{"formula": "MnFeS3", "sg": "P21/m", "case": "(010) surface, 9.7 Å film", "xc": "HSEsol", "magnetic moment per atom [Bohr magnetons per atom]": 1.00}